First-principles data

B3LYP-D4/C-PCM with no outer waters run on [Cu(HO₂)(H₂O₂)(O₂)(H₂O)](aq), square planar, triplet, ligand bound by 2 O and 1 OH, protonated at O ×2 and coordinated O; ligand, in any protonation state: peroxide (remark: a ligand is largely a radical, so the oxidation state is only formal) finished: shortest copper–ligand oxygen bond distance = 1.910 Å, longest bond length from Cu to the ligand's O = 2.004 Å, bond length from Cu to the ligand's OH = 2.094 Å, bond length R(Cu–OH₂) = 1.995 Å